DFT-r2SCAN gives intermetallic Y<sub>2</sub>Zn<sub>7</sub>Ga in P-4m2 an absorption of a small sphere in water (400 to 700 nm) of 19 μm²/μm³ and an absorption of a small sphere in water (700 to 1350 nm) of 5.3 μm²/μm³.
DFT-r2SCAN gives intermetallic ScIrSn<sub>2</sub> in Cmcm an absorption of a small sphere in water (400 to 700 nm) of 13 μm²/μm³ and an absorption of a small sphere in water (700 to 1350 nm) of 3.7 μm²/μm³.
DFT-r2SCAN gives intermetallic InGa<sub>2</sub>Sn<sub>4</sub> in Cmmm an absorption of a small sphere in water (400 to 700 nm) of 5.3 μm²/μm³ and an absorption of a small sphere in water (700 to 1350 nm) of 1.4 μm²/μm³.
DFT-r2SCAN predicts that SrNiAs in P-6m2 has an absorption of a small sphere in water (400 to 700 nm) of 31 μm²/μm³ and an absorption of a small sphere in water (700 to 1350 nm) of 5.6 μm²/μm³.
DFT-r2SCAN gives intermetallic Pt<sub>12</sub>AgZn<sub>3</sub> in P4/mmm an absorption of a small sphere in water (400 to 700 nm) of 15 μm²/μm³ and an absorption of a small sphere in water (700 to 1350 nm) of 3.0 μm²/μm³.
DFT-r2SCAN predicts that intermetallic NbPt<sub>5</sub>Zn<sub>4</sub> in P4/mmm has an absorption of a small sphere in water (400 to 700 nm) of 18 μm²/μm³ and an absorption of a small sphere in water (700 to 1350 nm) of 4.2 μm²/μm³.
DFT-r2SCAN gives intermetallic LaNiPtAl in R3m an absorption of a small sphere in water (400 to 700 nm) of 20 μm²/μm³ and an absorption of a small sphere in water (700 to 1350 nm) of 5.7 μm²/μm³.
DFT-r2SCAN gives intermetallic In<sub>4</sub>Sn<sub>5</sub> in C2/m an absorption of a small sphere in water (400 to 700 nm) of 4.6 μm²/μm³ and an absorption of a small sphere in water (700 to 1350 nm) of 1.9 μm²/μm³.
DFT-r2SCAN predicts that intermetallic Mg<sub>8</sub>Ni<sub>2</sub>In in C2/m has an absorption of a small sphere in water (400 to 700 nm) of 11 μm²/μm³ and an absorption of a small sphere in water (700 to 1350 nm) of 3.4 μm²/μm³.
DFT-r2SCAN predicts that intermetallic MgAl in Pmma has an absorption of a small sphere in water (400 to 700 nm) of 4.5 μm²/μm³ and an absorption of a small sphere in water (700 to 1350 nm) of 1.7 μm²/μm³.
DFT-r2SCAN predicts that intermetallic Sr<sub>2</sub>AuSn<sub>3</sub> in Fmmm has an absorption of a small sphere in water (400 to 700 nm) of 13 μm²/μm³ and an absorption of a small sphere in water (700 to 1350 nm) of 5.9 μm²/μm³.
DFT-r2SCAN gives HfZrN (hafnium zirconium nitride) in P3m1 an absorption of a small sphere in water (400 to 700 nm) of 16 μm²/μm³ and an absorption of a small sphere in water (700 to 1350 nm) of 6.7 μm²/μm³.